Computed values

* β-Ga2O3, phosphorus replacing gallium, charge +2, at a 4-fold site of Ga, Cs symmetry, local vibrational mode: the 2nd highest of 4: HSE06 at r2SCAN's lattice (remark: its lab check passed, but had no case like this) harmonic wavenumber 987 cm-1
* adsorption system of SiH3 on hydroxylated ZrO2(-111) (monoclinic phase), 4.5 bridging OH nm^-2, molecular adsorption, coverage 0.75 nm⁻²: r2SCAN+rVV10 (remark: not checked against measurements; a bond of the surface opens) adsorption energy (negative if bound) -1.53 eV
* gas-phase reaction Sb(NEtMe)3 → SbH(NEtMe)2 + MeN=CHMe: ωB97M(2)//PBE0-D3(BJ) (remark: not checked against measurements) activation enthalpy at 298 K (one step) 246.5 kJ/mol
* B-doped layered hexagonal AlN (4.17% of cation sites, layers held flat), on a wurtzite-phase (0001) template at +3% epitaxial strain, single quasirandom Al46B2N48 supercell: DFT-PBEsol (remark: not checked against measurements) lattice constant a 3.184 Å, lattice constant c 4.313 Å
* anti-aligned HfS2 bilayer in the AbC AcB registry, under a normal load of 4 GPa, stacking sequence read from the bottom, uppercase = anion: rev-vdW-DF2 (remark: not checked against measurements; sensitive to the choice of valence shells) interlayer spacing between the facing atomic planes 2.666 Å
* α-Al2O3 (space group R-3c), Ge on Al's site next to interstitial O, charge -3, atom: Al with 7 O at 1.83 to 2.35 Å, 1.9 Å from the defect: PBEsol ΔSCF on r2SCAN geometries (remark: such values missed their lab check, which had only other elements) core-level Al 2p binding-energy shift (relative to the perfect crystal) -0.88 eV
* gas-phase reaction Sn(NEtMe)2 → Sn(NEtMe) + NEtMe: ωB97M-V//PBE0-D3(BJ) (remark: not checked against measurements) bond dissociation enthalpy at 298 K 247.7 kJ/mol, Gibbs energy of reaction at 298 K and 1 bar 186 kJ/mol, Gibbs energy of reaction at 500 K and 1 bar 143 kJ/mol, Gibbs energy of reaction at 700 K and 1 bar 101 kJ/mol
* atomically rough fcc Cu(111) (Cu adatoms on random lattice sites, θ = 0.75 ML), 2 structures sampled and averaged, surface repeat unit of 89 Å²: PBEsol + Boltzmann transport (remark: the same calculation in r2SCAN missed its lab check) diffuseness 1 - p of electron scattering (share of drift momentum lost, 0 if specular) 0.494, added resistivity times thickness per surface of a thick film 5.70 μΩ cm nm
* Bi-doped Si3Ge (P-4m2, 0.694% of Si sites substituted, 2.5×10²⁰ cm⁻³), ordered alloy, periodic array of neutral dopants, site beside 2 Si and 2 Ge, at the undoped r2SCAN lattice, site symmetry mm2, no spin-orbit coupling: LAK on r2SCAN geometries (remark: the same calculation in HSE06 missed its lab check; another form is close in energy, and other methods may prefer it) optical effective mass (undoped host with as many electrons in rigid bands) 0.450 m_e, unscreened plasma energy (undoped host with as many electrons in rigid bands) 0.877 eV
* the reaction SiCl2SiCl3* → SiCl3* + SiCl2* on Si-terminated IrSi(011) (axes b < a < c): harmonic transition-state theory on rev-vdW-DF2 (remark: this method missed its lab check on barriers; the barrier may be too low, as DFT didn't follow the whole path) log10 of the forward rate constant in s⁻¹ (200 °C) 8.9, log10 of the forward rate constant in s⁻¹ (300 °C) 9.6, log10 of the forward rate constant in s⁻¹ (400 °C) 10.1, log10 of the backward rate constant in s⁻¹ (300 °C, per site at unit coverages) -2.4
* wz-AlN with a cation-site Ga concentration of 50%, zero stress, one Al24Ga24N48 special quasirandom structure (SQS), single-domain: DFT-r2SCAN (remark: not checked against measurements) elastic constant C11 383 GPa, elastic constant C12 135 GPa, elastic constant C13 99 GPa, elastic constant C33 401 GPa, elastic constant C44 108 GPa
* gas-phase dissociative ionization e⁻ + BMe(NEt2) → B(NEt2)⁺ + CH3 + 2 e⁻: B2GP-PLYP-D3(BJ)//ωB97X-D3(BJ) (remark: not checked against measurements) thermochemical threshold energy at 0 K 10.79 eV
* amorphous InGaZnO4 quenched at 3 K/ps, Zn atom (bonded to 4 O and 1 H; to 4 O without the defect; 1.92 Å from the defect) at interstitial H (charge -1; as H on metal; nearest metals Zn at 1.6 Å, Zn at 1.9 Å, In at 2.5 Å, Zn at 2.7 Å and In at 2.8 Å): DFT-r2SCAN (remark: not checked against measurements; a learned potential made the glass; usually not the lowest form at this charge; includes a lasting rearrangement of the glass; without the cell's charged background, about 0.2 eV higher per unit of positive charge; with the core hole its sign may differ) initial-state Zn 1s binding-energy shift (relative to its element's mean in the defect-free film) -0.04 eV, initial-state Zn 1s binding-energy shift (relative to the same atom without the defect) 0.00 eV
* fluorinated wurtzite ZnO (10-10) surface with an F coverage of 11.9 nm⁻², reaction Zn* + 2 F* + 2 H2O(g) → Zn vacancy + Zn(OH)2(g) + 2 HF(g) at a top Zn atom (originally bonded to 4 F and 1 O), 1.34 nm² slab cell: rev-vdW-DF2//r2SCAN+rVV10 (remark: r2SCAN+rVV10 missed its lab check on which materials etch; the surface is metastable, as it has a lower form) overall reaction energy per atom removed 2.78 eV
* Ir (space group No. 225), sheared along [11-2] on the (111) plane with hydrostatic pressure held at 8 GPa, remaining stresses relaxed, stress and strain referenced to the hydrostatically compressed crystal: DFT-r2SCAN (remark: past the first instability in r2SCAN) volume change (at 12.2% shear strain) 0.7 %, volume change (at 14% shear strain) 0.9 %, volume change (at 15.2% shear strain) 1.1 %, volume change (at 17.5% shear strain) 1.4 %, volume change (at 21% shear strain) 1.9 %
* Hf0.5Zr0.5O2, polar orthorhombic Pca21 structure, O sublattice 3.12% vacant with no charge compensation, (111) film with εxx = εyy = -2% in the film plane, one quasirandom Hf16Zr16O62 supercell, monodomain, index 1 for the long axis, index 3 for the polarization direction relative to fluorite: r2SCAN+rVV10 (remark: not checked against measurements) piezoelectric constant d33,f of a clamped film (along its normal) -3.81 pm/V